PBEsol on r²SCAN+rVV10 geometries predicts that perovskite-type BaZrO$_{3}$ in which indium replaces 1 of the zirconium atoms and fluorine replaces 1 of the oxygen atoms in 8 formula units (lowest arrangement found, stress-free, space group Pm, pseudocubic axes a ≤ b ≤ c) (remark: not checked against measurements; its symmetry isn't settled) has a ⟨Z*$_{aa}$⟩ of In of 3.93 e, an average Born effective charge of In along the b axis of 3.94 e, a Born effective charge along c averaged over all In ions of 3.31 e, a ⟨Z*$_{aa}$⟩ of O of -2.86 e, an average Born effective charge of O along the b axis of -2.89 e and a Born effective charge along c averaged over all O ions of -2.77 e.